DFT results

Q: What does ωB97M-V//ωB97X-D3(BJ) give for gaseous HfCl(OMe) (name: chloro(methoxo)hafnium) (remark: the spin-orbit correction may lower a closed shell slightly too much)?
A: The ground-state spin multiplicity is 1.

Task: estimate the PBEsol on HSE06 geometries result for a Si self-interstitial (Si$_{i}$) in α-quartz SiO$_{2}$ (charge +1, spin 1/2, about C1 symmetry, nucleus: O with 2 Si at 1.61 to 1.63 Å, 1.61 Å from the atom with the most spin) (remark: the state is in doubt).
Answer: isotropic ¹⁷O hyperfine coupling a -1.47 MHz, axial ¹⁷O hyperfine coupling b (A∥ = a + 2b) -12.2 MHz, quadrupole coupling eQVzz/h of ¹⁷O -3.99 MHz and net spin on the atom (in its Voronoi cell) 0.074 electrons

Q: What does HSE06 on r2SCAN+rVV10 geometries give for a 5-layer stack of WS2 in AbA CaC BcB CbC BaB stacking (site order: bottom to top, uppercase = anion) (remark: not checked against measurements)?
A: The conduction band minimum relative to the vacuum above (at 0.53 of the way from Γ to K) is -3.856 eV, the share of the conduction band minimum on layer 1 from the bottom is 3 %, the share of the conduction band minimum on layer 2 from the bottom is 15 %, the share of the conduction band minimum on layer 3 from the bottom is 38 %, the share of the conduction band minimum on layer 4 from the bottom is 34 % and the share of the conduction band minimum on layer 5 from the bottom is 9 %.

Task: estimate the RPBE//rev-vdW-DF2 result for the reaction Ta(N(CH3)2)* → Ta(CH3NCH2)* + H* on Si-terminated TaSi2(10-12) (remark: the barrier may be too low, as DFT didn't follow the whole path).
Answer: activation barrier from the adsorbed reactant 1.19 eV

Task: estimate the rev-vdW-DF2//r2SCAN+rVV10 result for the reaction [C4H9S]* + Hf(NO3)4 → NO3* + [C4H9S]Hf(NO3)3 at a full inhibitor layer of butanethiol (bound by BuSH → C4H9S* + ½ H2; 6.1 per nm²), less one molecule per cell, on bare copper(111) (1.48 nm² of surface per supercell) (remark: not checked against measurements; from a constrained structure, not a true saddle; the products lie above the transition state).
Answer: transition-state energy (relative to the separated reactants) 1.71 eV

Q: What does LAK on r2SCAN geometries give for a Ga atom (bonded to 4 O at 1.83 to 1.93 Å) in In-Ga-Zn oxide (amorphous, 2:3:1 metal atomic ratio) (melt-quench model no. 2, without defects) (remark: such values missed their lab check; a learned potential made the glass)?
A: The quadrupole coupling C_Q of ⁷¹Ga is -24.8 MHz.

Task: estimate the PBE0-D3(BJ)//ωB97X-D3(BJ) result for the gas-phase dissociative ionization e⁻ + Al(MeCp)Me2 → AlMe2 + MeCp⁺ + 2 e⁻ (remark: not checked against measurements; a ground state's spin is unsure).
Answer: thermochemical threshold energy at 0 K 11.15 eV

Task: estimate the r2SCAN+rVV10 result for SiH$_{3}$/NiSi(010), clean surface, Pnma setting (b shortest) (0.89 intact molecules per nm²) (remark: the thin slab distorts; the surface is metastable, as it has a lower form; at best metastable, as a reacted form is lower in r2SCAN+rVV10).
Answer: net Bader charge on the adsorbate -0.12 e, work function change on adsorption -0.23 eV and magnitude of the adsorbate's Hirshfeld spin moment 0.00 μB

Q: What does r2SCAN meta-GGA give for an O atom (bonded to 1 Ga and 3 Zn; 3.18 Å from the defect) at an O vacancy holding one H (charge -1; as H on metal; the missing O was bonded to 1 In and 3 Zn; nearest metals Ga at 1.5 Å, In at 1.8 Å, Zn at 2.5 Å, Zn at 2.6 Å and Zn at 3.3 Å) in amorphous In-Ga-Zn oxide (In:Ga:Zn = 1:1:4) (remark: such values missed their lab check; a learned potential made the glass; metals trap two of the electrons, and in HSE06 such forms are almost never as stable as charge +1)?
A: The quadrupole coupling C_Q of ¹⁷O is -2.56 MHz and the field-gradient asymmetry η is 0.79.

Q: What does r2SCAN+rVV10 give for a substrate-free ZrO$_{2}$ film 3 cation layers thick, cut parallel to the (112) plane of the tetragonal P42/nmc crystal (3.6 x 3.6 x 5.2 Å reference cell for hkl, uncovered surfaces, symmetry kept fixed) (remark: not checked against measurements; keeps its phase only while its symmetry is held)?
A: The surface energy (mean of both faces) is 2.04 J/m2, the energy relative to the bulk monoclinic (P21/c) phase is 1631.9 meV per cation, the energy above the lowest structure found for this film is 229 meV per cation and the magnitude of the difference between its faces' vacuum levels is 0.00 eV.

Q: What does HSE06 on r2SCAN geometries give for an In atom (neighbours O at 2.03, 2.07, 2.11 and 2.17 Å; nearest metal Ga at 3.24 Å; 4.17 Å from the defect) at an O vacancy (charge +1; the missing O was bonded to 1 In, 2 Ga and 1 Zn; nearest metals In at 2.0 Å, Ga at 2.0 Å, Zn at 2.5 Å, Ga at 2.5 Å and Ga at 3.5 Å) in In-Ga-Zn oxide (amorphous, 3:2:1 metal atomic ratio) (remark: not checked against measurements; a learned potential made the glass; this method's Ga and In couplings were 30 to 70% too small in two measured radicals; the isotropic part lacks core polarization; this form is never the stable one in HSE06)?
A: The isotropic ¹¹⁵In hyperfine coupling is -34.4 MHz, the principal ¹¹⁵In hyperfine value (smallest in size) is -32.8 MHz, the principal ¹¹⁵In hyperfine value (middle in size) is -34.5 MHz and the principal ¹¹⁵In hyperfine value (largest in size) is -35.9 MHz.

Q: What does BEEF-vdW on rescaled rev-vdW-DF2 geometries give for Ti substituting for one Sc atom at a depth of 2.6 Å in Al/Sc-terminated Al$_{3}$Sc(111) (remark: the same calculation in rev-vdW-DF2 missed its lab check on pure metals)?
A: The substitution energy (Ti taken from solid Ti, Sc returned to solid Sc) is 0.21 eV and the segregation energy (from the like site 4.9 Å deep, negative if this site is favored) is -0.04 eV.

Task: estimate the ωB97M-V//ωB97X-D3(BJ) result for the dissociation of HfCl$_{3}$(NSi$_{2}$H$_{6}$) into HfCl$_{2}$(NSi$_{2}$H$_{6}$) and Cl in the gas phase (remark: not checked against measurements).
Answer: bond dissociation energy at 0 K 5.30 eV

Q: What does r2SCAN meta-GGA give for an O atom (bonded to 3 Ga; 2.86 Å from the defect) (the lower in coupling of 2 such) at interstitial H (charge +1; as a hydroxyl; nearest metals Ga at 2.4 Å, Ga at 2.6 Å, Ga at 2.6 Å, Ga at 2.8 Å and Ga at 3.4 Å) in non-crystalline Ga-Zn oxide of metal composition Ga:Zn = 5:1 (remark: such values missed their lab check; a learned potential made the glass; includes a lasting rearrangement of the glass)?
A: The quadrupole coupling C_Q of ¹⁷O is 4.45 MHz and the field-gradient asymmetry η is 0.79.

Task: estimate the RPBE//r2SCAN+rVV10 result for the reaction HF(g) → HF(surface, split or whole) on initially bare amorphous HfO2, after adsorbing 0.8 HF per nm² (1.20 nm² cell) (remark: not checked against measurements; one patch of a glass that a learned potential made).
Answer: mean reaction energy (from zero up to this coverage) -2.10 eV

Q: What does r2SCAN+rVV10 give for triethylaluminium adsorbed on a full inhibitor layer of (dimethylamino)trimethylsilane (bound by SiMe3(NMe2) → SiC5H14N* + ½ H2; 1.9 per nm²) on bare Ru(0001) (1.57 nm² cell) (remark: the inhibitors move aside, over an unknown barrier)?
A: The shortest distance from the molecule's Al to an inhibitor's N is 2.10 Å, the height of the precursor's Al above the undisturbed layer's top heavy atom is 1.3 Å and the net Bader charge of the adsorbed molecule is 0.00 e.

Q: What does rev-vdW-DF2//r2SCAN+rVV10 give for SiH(NMe2)3 adsorbed on amorphous InGaZnO4 with 6.9 OH per nm² (coverage 0.86 per nm², reacted: split into SiC6H18N3 (on O) and H (on Ga), 1 Si-H bond opened) (remark: not checked against measurements; one small patch, and a learned potential made the glass; the surface is metastable, as it has a lower form; other products may be lower)?
A: The reactive adsorption energy from the gas (negative if exothermic) is -1.98 eV.

Q: What does rev-vdW-DF2 give for the dissociation of adsorbed CH$_{3}$C(O)CC(CH$_{2}$)O into adsorbed CH$_{3}$C(O)CC(CH)O and H on Ir(211) (remark: not checked against measurements)?
A: The reaction energy (each species adsorbed separately) is -0.30 eV.

Q: What does rev-vdW-DF2 give for single F adatom on a freestanding 1T-PtSe$_{2}$ monolayer?
A: The most stable charge with Fermi level in mid gap is 0.00 e.

Task: estimate the PBE0-D3(BJ)//ωB97X-D3(BJ) result for the process TaI$_{2}$(g) + e⁻ → TaI(g) + I⁺(g) + 2e⁻ (remark: not checked against measurements; includes a large, rough spin-orbit shift; a ground state's spin is unsure).
Answer: thermochemical threshold energy at 0 K 14.30 eV

Q: What does r2SCAN+rVV10 give for the reaction Si-H* + MoO2Br2 → Si-(MoO2Br2·H)* on H-terminated Si(100)-(2×1), one H per surface dimer atom (1.18 nm² of surface per supercell) (remark: not checked against measurements)?
A: The reaction energy (from the separated reactants to the adsorbed products) is -0.67 eV.

Task: estimate the CCSD(T)//ωB97X-D3(BJ) result for the loss of S⁻ from MoSCl$_{4}$ on gas-phase electron attachment to leave neutral MoCl$_{4}$ (remark: not checked against measurements; some of this molecule's thresholds have a large triples correction).
Answer: thermochemical threshold energy at 0 K 0.91 eV

Q: What does scalar-relativistic PBE0 give for a pair of neutral Hf and Os atoms in vacuum (lowest state found, referenced to the free atoms) (remark: not checked against measurements; lacks spin-orbit coupling, which matters here)?
A: The interaction energy (1.1 Å apart) is 156.0 eV, the interaction energy (1.2 Å apart) is 92.07 eV, the interaction energy (1.3 Å apart) is 53.10 eV, the interaction energy (1.4 Å apart) is 29.17 eV, the interaction energy (1.5 Å apart) is 14.55 eV and the interaction energy (1.6 Å apart) is 5.724 eV.

Q: What does rev-vdW-DF2 give for Zn_Mo in Mo(110) (site depth 4.4 Å) (remark: this method missed its lab check on pure metals)?
A: The substitution energy (Zn taken from solid Zn, Mo returned to solid Mo) is 0.52 eV.

Task: estimate the DFT (PBEsol) result for randomly located nickel vacancy defects (V_Ni) in AlNi (space group Pm$\bar{3}$m) (12% of Ni sites, equivalent to 6.1 per 100 total lattice sites).
Answer: shortest distance from Ni to the nearest Ni 2.72 Å, shortest distance from Ni to the nearest Al 2.40 Å and shortest distance from Al to the nearest Al 2.67 Å

Q: What does ωB97M-V//ωB97X-D3(BJ) give for the gas-phase ion-pair formation e⁻ + AlMe(OMe) → AlMe⁺ + OCH3⁻ + e⁻ (remark: not checked against measurements)?
A: The thermochemical threshold energy at 0 K is 9.46 eV.

Q: What does PBEsol (partly with r2SCAN force constants) + T-matrix and Boltzmann transport give for a P substitutional on Mg (P$_{Mg}$) in rock-salt MgO (+3 charge state, 1 × 10²⁰ defects per cm³, at 300 K within the relaxation time approximation, excluding scattering by free carriers) (remark: the same calculation in r2SCAN missed its lab check on dopants that give free carriers; the defect's scattering is probably a little low)?
A: The phonon frequency (below which 50% of the heat is carried) is 5.4 THz and the phonon mean free path (below which 50% of the heat is carried) is 36 nm.

Task: estimate the ωB97M-V/SMD//B3LYP-D4 with 12 explicit outer waters plus a DLPNO-CCSD(T) correction found without them result for the ionization of aqueous NH$_{2}$OH to NH$_{2}$O⁻ and H⁺ (ligand, in any protonation state: hydroxylamine) (remark: the method's mean absolute error on like measurements is 1.0 log units).
Answer: pKa at 25 °C 12.3

Q: What does r2SCAN on HSE06 geometries give for a P substitutional on O (P$_{O}$) in sapphire (Al$_{2}$O$_{3}$) (charge 0, spin 1/2, about C2 symmetry, nucleus: O with 4 Al at 1.81 to 2.12 Å, 2.79 Å from the atom with the most spin, mean of 2 alike)?
A: The quadrupole coupling eQVzz/h of ¹⁷O is 2.14 MHz and the net spin on the atom (in its Voronoi cell) is 0.010 electrons.

Task: estimate the transition-state theory on HSE06-D3(BJ)//r2SCAN+rVV10 result for Mo(CO)6 adsorbed on a-Si$_{2}$N$_{2}$O surface with 1.7 NH$_{2}$ nm⁻², 3.4 OH nm⁻² and 3.4 NH nm⁻² (1.18 nm² surface unit cell, gas-phase pressure of 10 Pa) (remark: not checked against measurements; one patch of a glass that a learned potential made; the slab has a lower form).
Answer: log10 of the equilibrium fractional coverage by the intact molecule, ignoring reactions (250 °C) -7.1

Q: What does r2SCAN+rVV10 give for the reaction SiH3* → SiH3(g) (desorption of a radical) at a surface C atom at a step's edge on 4H-SiC(0001) with bilayer-height steps and H termination away from the reaction site (H on an adjacent C, 2.62 nm² surface cell) (remark: not checked against measurements)?
A: The desorption energy is 3.32 eV.

Q: What does PBEsol + Boltzmann transport give for CsCl-type RuAl(110) with one Ru adatom per surface cell (in-plane cell area 101 Å²) (remark: the same calculation in r2SCAN missed its lab check on pure metals)?
A: The diffuseness 1 - p of electron scattering (share of drift momentum lost, 0 if specular) is 0.651, the added resistivity times thickness per surface of a thick film (averaged over current directions) is 7.08 μΩ cm nm, the added resistivity times thickness per surface of a thick film (current along [001]) is 3.90 μΩ cm nm, the added resistivity times thickness per surface of a thick film (current along [1-10]) is 10.26 μΩ cm nm, the diffuse-scattering cross-section per defect is 23.3 Å² and the rise in resistivity times thickness over the clean surface's, scaled to one defect per nm² is 2.53 μΩ cm nm.